formula  symmetry  system  functional  remark  result
HfTaC2  R-3m  -  PBEsol  -  average DOS within approximately ±0.2 eV of the Fermi level 0.283 states/eV per atom; Fermi velocity averaged over the Fermi surface 7.365 10⁵ m/s
zirconium ditelluride (ZrTe$_{2}$)  -  sheet, uniaxially strained by +1% along a shortest lattice vector  PBE  -  average DOS within approximately ±0.2 eV of the Fermi level 0.289 states/eV per atom; E$_{strained}$ − E$_{unstrained}$ 0.253 meV atom⁻¹; uniaxial stress (tension positive) 0.328 N/m
TaCd3  Pm-3m  -  PBE  -  average DOS within approximately ±0.2 eV of the Fermi level 0.393 states/eV per atom; Fermi velocity averaged over the Fermi surface 5.114 10⁵ m/s; G$_{Hill}$ 47.23 GPa; aggregate Young's modulus Y (VRH) 122.5 GPa; elastic stiffness constant C$_{11}$ 143.2 GPa; elastic stiffness constant C$_{12}$ 79.40 GPa
B2 PdAl  Pm-3m  -  LAK  -  average DOS within approximately ±0.2 eV of the Fermi level 0.308 states/eV per atom; Fermi velocity averaged over the Fermi surface 10.84 10⁵ m/s
cubic tetranickel nitride (Ni$_{4}$N)  P-43m  +1% (001) biaxial strain  LDA  -  average DOS within approximately ±0.2 eV of the Fermi level 0.863 states/eV per atom; E$_{strained}$ − E$_{unstrained}$ 0.119 meV atom⁻¹; mean in-plane stress (negative in compression) 0.223 GPa
monoclinic Ni$_{3}$Cu$_{3}$Sn$_{2}$  Pm  +1.5% (001) biaxial strain  PBEsol  -  average DOS within approximately ±0.2 eV of the Fermi level 0.542 states/eV per atom
tetragonal La$_{2}$PdCuSb$_{4}$  P-4m2  +1.5% (001) biaxial strain  PBEsol  -  average DOS within approximately ±0.2 eV of the Fermi level 0.410 states/eV per atom; E$_{strained}$ − E$_{unstrained}$ 3.398 meV atom⁻¹; mean in-plane stress (negative in compression) 1.522 GPa
TaNbC2  R-3m  -  PBE  -  average DOS within approximately ±0.2 eV of the Fermi level 0.327 states/eV per atom; Fermi velocity averaged over the Fermi surface 7.644 10⁵ m/s
SrSbSe$_{2}$Br  -  sheet  PBEsol  -  average DOS within approximately ±0.2 eV of the Fermi level 0.360 states/eV per atom
tetragonal CaNi$_{2}$As$_{2}$  I4/mmm  -  LAK  -  average DOS within approximately ±0.2 eV of the Fermi level 0.465 states/eV per atom
monoclinic ordered Sn$_{0.25}$Ge$_{0.375}$Si$_{0.375}$  Pm  -  PBE  doubtful  average DOS within approximately ±0.2 eV of the Fermi level 0.063 states/eV per atom
orthorhombic NbW$_{2}$Mo$_{3}$  Cmm2  -1.5% (010) biaxial strain  PBE  -  average DOS within approximately ±0.2 eV of the Fermi level 0.491 states/eV per atom; E$_{strained}$ − E$_{unstrained}$ 11.19 meV atom⁻¹; mean in-plane stress (negative in compression) -7.291 GPa